{"compound": "Y4N2S3", "space_group": "C2/c", "method": "HSE", "computed min. direct gap [eV]": 2.57, "bandgap calculated with spin–orbit coupling (SOC) [eV]": 2.57}
{"compound": "Nb2VAlB8", "space_group": "P6/mmm", "method": "r²SCAN", "reflectance trough wavelength [nm]": 460, "reflectance at the dip minimum [%]": 47}
{"compound": "BaGeP2", "space_group": "C2/c", "method": "r2SCAN with spin–orbit coupling", "r2SCAN+SOC band gap [eV]": 1.03}
{"compound": "B19 AuCd", "method": "r²SCAN", "average imaginary part of the interband relative permittivity (800–2500 nm)": 20}
{"compound": "GdFe2B2", "space_group": "I4/mmm", "method": "r²SCAN", "interband imaginary permittivity ε″ at 0.5 eV": 48, "interband imaginary permittivity ε″ at 0.75 eV": 31, "interband imaginary permittivity ε″ at 1 eV": 26, "interband imaginary permittivity ε″ at 1.25 eV": 25, "interband imaginary permittivity ε″ at 1.5 eV": 24, "interband imaginary permittivity ε″ at 2 eV": 16}
{"compound": "Ga3AsSe3", "space_group": "Cm", "method": "r2SCAN+rVV10", "electron effective mass [m0]": 0.14}
{"compound": "TlMnSe2", "space_group": "R-3m", "method": "r²SCAN", "average QTAIM atomic volume of Tl [Å3]": 28.0, "average QTAIM atomic volume of Mn [Å3]": 11.7, "average QTAIM atomic volume of Se [Å3]": 27.9}
{"compound": "Ca2LaSbO6", "space_group": "P21/c", "method": "r²SCAN", "stiffness matrix element C46 [GPa]": 4.5}